Relaxed structures from a DFT study of As on Zn's site in MgZnO2 (Pmc21)

They can include metastable forms and reference structures, such as a clean host or a free molecule. Learned potentials proposed many of the starting structures, and made any amorphous part.

A periodic cell (AsMg16O32Zn15, charge +1), relaxed in r2SCAN with forces of up to 0.25 eV/Å left:
64
Lattice="-6.5291 5.614 5.1527 -6.5291 5.614 -5.1527 -6.5291 -5.614 5.1527" pbc="T T T"
Mg -6.563 4.593 -2.597
O -8.19 3.732 -1.992
O -4.898 3.777 -1.991
O -9.826 6.513 -1.972
Mg -9.775 0.951 0
Mg -6.527 0.966 -0.003
Mg -3.27 0.966 -0.003
Zn -8.157 3.75 -0.011
Zn -11.427 3.805 -0.016
Zn -4.899 3.751 0.001
Mg -9.804 6.583 -0.006
Zn -11.427 9.353 -0.001
O -8.164 1.867 0.579
O -4.898 1.868 0.579
O -13.06 4.701 0.593
O -9.794 4.702 0.593
O -6.534 4.692 0.617
O -11.428 7.479 0.6
O -13.057 10.32 0.595
O -11.427 1.875 0.777
Mg -9.763 -1.019 2.557
Mg -6.522 -0.964 2.573
Mg -3.274 -0.964 2.574
Zn -14.791 1.894 2.553
Zn -8.065 1.896 2.552
Zn -4.899 1.874 2.564
Mg -16.336 4.657 2.589
Mg -13.106 4.711 2.552
Mg -9.748 4.712 2.552
Mg -6.518 4.657 2.589
Zn -14.708 7.473 2.581
Zn -11.427 7.493 2.584
As -11.429 1.846 2.713
O -11.426 3.789 3.095
O -8.136 -1.88 3.161
O -4.899 -1.9 3.169
O -13.191 0.873 3.16
O -9.668 0.878 3.159
O -6.501 0.899 3.181
O -4.898 3.746 3.169
O -14.691 3.759 3.162
O -8.163 3.76 3.162
O -16.353 6.534 3.188
O -13.064 6.548 3.184
O -9.79 6.548 3.184
Zn -8.169 -1.864 5.142
Mg -6.522 0.969 5.148
Mg -6.551 -4.663 5.154
Mg -13.103 0.931 5.173
Mg -9.753 0.932 5.173
Zn -14.694 3.746 5.152
Zn -8.162 3.746 5.152
Zn -11.427 3.771 5.178
O -8.162 -3.747 5.732
O -14.702 1.867 5.745
O -11.428 1.85 5.651
O -8.154 1.867 5.745
O -16.327 4.707 5.749
O -13.054 4.699 5.744
O -9.801 4.699 5.745
O -9.792 -0.921 5.769
Zn -14.676 1.86 7.734
Zn -11.427 1.857 7.667
O -13.031 0.92 8.342
